Computed values

hydroxylated (0001) slab of hexagonal La2O3 bearing 10.0 OH per square nanometer of surface, reaction O-H* + Zr(NEtMe)4 → O-Zr(NEtMe)3* + HNEtMe (first ligand exchange), in-plane supercell area 1.20 nm²
functional: r2SCAN+rVV10
remark: crowded by its periodic images
Bader charge of the reacting Zr atom at the transition state: 2.50 e
Bader charge of the reacting N atom at the transition state: -1.21 e

hydroxylated α-Al2O3(0001), with 15.3 bridging OH per nm², reaction O-H* + O-Zr(NEtMe)3* → (O)2Zr(NEtMe)2* + HNEtMe (later ligand exchange; following O-H* + Zr(NEtMe)4 → O-Zr(NEtMe)3* + HNEtMe; the grafted Zr is bonded to one O and two OH of the surface), 1.37 nm² cell
functional: r2SCAN+rVV10
remark: charges from the smooth valence density
Bader charge of the reacting Zr atom at the transition state: 2.53 e
Bader charge of the reacting N atom at the transition state: -1.25 e

β-ZrF4(100) bearing one additional ZrF4 unit, ligand transfer F* + HI → I* + HF, which hands I to the added Zr atom (originally bonded to 6 F), 1.54 nm² slab cell
functional: r2SCAN+rVV10
Bader charge of the reacting Zr atom at the transition state: 2.81 e
Bader charge of the reacting F atom at the transition state: -0.69 e
Bader charge of the reacting H atom at the transition state: 0.35 e
Bader charge of the reacting I atom at the transition state: -0.28 e